First-principles data

Q: What does r²SCAN give for Sc2ZrSi2 in P4/mbm?
A: The mean atomic volume is 19.2 Å^3/atom.

Q: What does r²SCAN give for Pd2ZnAl in Fm-3m?
A: The spectral width of the hyperbolic region is 0.00 eV, the chroma is 30, the CIE L* is 84, the color coordinate a* is 5, the yellowness (b*) is 30 and the minimum plasma energy over polarizations is 8.36 eV.

Task: estimate the HSE result for γ-dipotassium carbonate.
Answer: computed energy band gap 5.77 eV

Q: What does r²SCAN+rVV10, from the optical spectrum give for LiIn3Bi in Cm?
A: The intraband plasma energy ħω_p is 5.20 eV.